First-principles data

Formula	System	Method	Remark	Result
clean Co(0001)	ordered monolayer of the phosphonic acid C11H25O3P (R-PO(OH)2 → RPO3H* + ½ H2, R = undecyl), 3.81 molecules/nm², 1 per cell	rev-vdW-DF2	not checked against measurements	grafting energy per molecule from the vapour onto the ungrafted surface (favourable when negative) -2.47 eV; area-normalized reaction energy with respect to the uncoated substrate and the vapor (negative values favorable) -9.4 eV/nm²; work function of the unfunctionalized surface 5.22 eV
gaseous GeMe(NH2)2	name: diamido(methyl)germanium	binary-encounter-Bethe (BEB) theory on Hartree-Fock orbitals with an ωB97M-V threshold	not checked against measurements	total electron-impact ionization cross section at 8 eV 0.164 Å²; total electron-impact ionization cross section at 10 eV 0.505 Å²; total electron-impact ionization cross section at 12 eV 0.966 Å²; total electron-impact ionization cross section at 15 eV 2.12 Å²; total electron-impact ionization cross section at 20 eV 4.58 Å²; total electron-impact ionization cross section at 30 eV 8.16 Å²